Substitutional Si on the Hf site paired with substitutional W on the Hf site (SiHf–WHf) in m-hafnium dioxide (charge -1, spin 1/2, about C1 symmetry, nucleus: O with 2 Hf at 2.03 to 2.09 Å and 1 W at 2.09 Å, 2.09 Å from the atom with the most spin) was studied in PBEsol on HSE06 geometries (remark: may be spin-contaminated), where its ¹⁷O isotropic hyperfine coupling constant equals 6.48 MHz, its anisotropic ¹⁷O hyperfine coupling constant b (A∥ = a + 2b) equals -5.07 MHz, its CQ(¹⁷O) equals -2.21 MHz and its Voronoi spin population of the atom equals 0.084 electrons.

Substitutional S on the O site paired with substitutional Zr on the Si site (SO–ZrSi) in alpha-quartz silicon dioxide (P3_221, #154) (charge +3, spin 1/2, about C1 symmetry, nucleus: O with 2 Si at 1.62 to 1.63 Å, 2.77 Å from the atom with the most spin) was studied in HSE06, where its ¹⁷O isotropic hyperfine coupling constant equals -19.4 MHz, its anisotropic ¹⁷O hyperfine coupling constant b (A∥ = a + 2b) equals -6.05 MHz, its CQ(¹⁷O) equals -5.29 MHz, its η_EFG equals 0.29, its Voronoi spin population of the atom equals 0.039 electrons and its Ns↑ − Ns↓ in the atom's PAW sphere equals 0.002 electrons.

Within rev-vdW-DF2//r2SCAN+rVV10, the reaction O-H* + Ti(NMe2)4 → O-Ti(NMe2)3* + HNMe2 (first ligand exchange) on hydroxylated bixbyite In2O3(111) with 3.4 bridging OH/nm² (surface cell area 1.78 nm²) (remark: r2SCAN+rVV10 missed its lab check on barriers; a barrierless path may exist; a lower path may exist; other bonds change too) is found to have an activation energy from the adsorbed state of 0.25 eV, a TS energy vs. separated reactants of -0.88 eV, an Eb,rev referenced to the adsorbed products of 1.23 eV and a ΔE‡_overall, largest rise from any state to a subsequent one, desorption step included of 0.57 eV.

An In atom (bonded to 6 O at 2.15 to 2.28 Å) in a-InGaO (In:Ga = 1:2) (pristine, quenched model 4) was studied in r2SCAN with semicore states (remark: such values missed their lab check, which had only other elements; a learned potential made the glass), where its C_Q (e²qQ/h) of ¹¹⁵In equals -116 MHz.

Within ωB97M-V//ωB97X-D3(BJ) (ωB97X-V for some structures), the gas-phase reaction of Ni(CO)3 with N2H4 giving the oxidative-addition product Ni(NH2)2(CO)3 (remark: this method missed its lab check on transition metals' reaction enthalpies; a species has a lower, rearranged form; a species is a high-lying triplet, not what would really form) is found to have a heat of reaction ΔH at 298 K of 88.5 kJ/mol, a Gibbs free energy of reaction at 100 °C and 1 bar of 126.9 kJ/mol, a Gibbs free energy of reaction at 200 °C and 1 bar of 137.3 kJ/mol, a Gibbs free energy of reaction at 300 °C and 1 bar of 147.3 kJ/mol and a Gibbs free energy of reaction at 400 °C and 1 bar of 156.9 kJ/mol.

Within rev-vdW-DF2, the band of the C-H stretch of CH2 bonded to two Mo and N (the higher in wavenumber of 2 such; one mode per cell) at the reacting site after the step NMe2* → MeN=CH2* + H* (earlier: NMe2 is adsorbed alone) on uncovered (110) face of molybdenum (1.1 nm² supercell) (remark: not checked against measurements; the product may have lower forms) is found to have a surface-normal component of the infrared intensity per cell of 0.4 km/mol.

anatase TiO2:F (I41/amd) with F_O on 1.56% of O sites, 9.1×10²⁰ cm⁻³ (periodic neutral impurities, r2SCAN lattice of the undoped host) was studied in r2SCAN (remark: not checked against measurements), where its mean linear eigenstrain of the cell equals 0.052 %, its fractional change in the c lattice constant if the supercell were relaxed equals -0.318 %, its eigenstrain perpendicular to the c axis equals 0.237 %, its (Δa/a)/N_dopant equals 0.57 Å3 and its calculated lattice-strain component of ΔEg upon doping equals -0.024 eV.

Within r2SCAN on r2SCAN+rVV10 geometries, the reaction Si-O + NH3 → Si-NH2 + H-O of one molecule with one Si-O bond in vitreous Zn2SiO4 (lowest identified by screening such bonds) (remark: the same calculation in r2SCAN+rVV10 missed its lab check on reaction energies; a learned potential made the glass; the search is unsure in glasses with a metal) is found to have a ΔrE relative to the infinitely separated molecule and glass, negative if exoergic of -0.07 eV.

The band of the symmetric In-C stretch of CH3 bonded to In (one mode per cell) at the reacting site after the step InMe3 → InMe2* + Me* on ruthenium(0001) carrying a quarter monolayer of oxygen in hcp hollows, (2×2) (1.0 nm² supercell) was studied in PBEsol (remark: such values missed their lab check in r2SCAN+rVV10; another conformer than in r2SCAN+rVV10; the product may have lower forms), where its harmonic wavenumber equals 476 1/cm.

The etch step (*N)SiF3 + COF2(g) → *N(COF) + SiF4(g) (COF2 breaking the last Si-N back bond; once the site has reacted with 2 HF) on β-Si3N4(0001) slab covered with 6.0 F/nm² and 6.0 NH/nm² (1.50 nm² supercell) was studied in HSE06-D3(BJ)//r2SCAN+rVV10 (remark: not checked against measurements), where its reactant adsorption energy (negative if bound) equals -0.33 eV, its ΔE (separated reactants → separated products) equals -0.74 eV, its E(separated products) − E(separated reactants) at the best site found equals -0.97 eV and its final-state energy relative to the separated reactants (products still adsorbed) equals -1.05 eV.

The band of the Mo-F stretch of F bonded to Mo (one mode per cell) at the reacting site after the step O-H* + (O)2MoF4* → (O)3MoF3* + HF (earlier: MoF6 binds at O-H and loses F as HF, then the grafted group loses F as HF to another O-H) on OH-terminated α-Al2O3(0001) with 15.3 bridging OH nm⁻² (1.4 nm² supercell) was studied in PBEsol (remark: the product may have lower forms), where its mean bond distance of the stretching bonds equals 1.875 angstrom.

Within RPBE on rescaled r2SCAN geometries, C bound to the Ti vacancy in titanium diboride (P6/mmm, #191) (C in 3-fold B coordination, displaced host B, vacancy-formation cost included, C sourced from CH4 → H2 release, removed Ti to elemental Ti) (remark: not checked against measurements) is found to have a heat of solution without zero-point correction of 8.84 eV and an energy of solution corrected for zero-point vibrations using r2SCAN frequencies of 8.31 eV.

Within PW6B95-D3(BJ)//ωB97X-D3(BJ), the gas-phase abstraction Sc(Me-amd)3 + CH3 → Sc(CH3NC(CH3)NCH2)(Me-amd)2 + CH4 (Me-amd: N,N'-dimethylacetamidinate) (remark: the same calculation in ωB97M-V missed its lab check on transition metals' reaction enthalpies) is found to have a heat of reaction ΔH at 298 K of -92.9 kJ/mol.

Vacancy-assisted Ta migration in wolfram (Pm-3n, #223) (replacing tungsten, with a tungsten-site vacancy as its partner) was studied in PBEsol on r2SCAN geometries (remark: the same calculation in r2SCAN missed its lab check on differences between solutes), where its diffusion activation energy at the equilibrium vacancy concentration equals 6.69 eV and its Ea for diffusion at constant cv equals 2.94 eV.

A surface Si atom (bonded to 2 Si and 4 Ti, and to Ti of the adsorbate; 0.1 Å below the adsorbate-free surface's top heavy atom) beside reacted Ti(NEtMe)4 (split into C9H24N3Ti (on Si and Ti) and C3H8N (on Ti)) on TiSi2(001) (Strukturbericht C54, clean surface) (adsorbed at a surface density of 0.64 × 10¹⁴ per cm²) was studied in r2SCAN on r2SCAN+rVV10 geometries (remark: the thin slab distorts; the surface is metastable, as it has a lower form; other products may be lower), where its ground-state q_Bader(Si) equals -0.75 e and its final-state Bader charge of Si, including the core-hole charge equals -1.28 e.

Within HSE06, the O interstitial near the amorphous Al2O3/bixbyite In2O3(001) interface (2.7 Å from interface 2 inside amorphous Al2O3, coordinated by 1 Al + 1 In + 1 O in the +2 charge state and by 2 Al + 2 In in the -2 state) (remark: one site in one model; one charge is only metastable; includes a wider rearrangement of the stack; the defect moves or rebonds away from this site; not converged with the cell's size; its depth differs with its charge; this method missed its lab check; includes rebonding) is found to have a ΔQ (0/-2) of 21.9 amu^½ Å.